{"compound": "PtSi", "space_group": "Pnma, No. 62", "system": "C at a vacancy of Pt near Pt on Si's site", "method": "PBEsol", "remark": "not checked against measurements; the crystal distorts easily, so it may depend on the cell; may depend on the cell's size", "formation energy relative to the C_Si substitution [eV]": -0.92}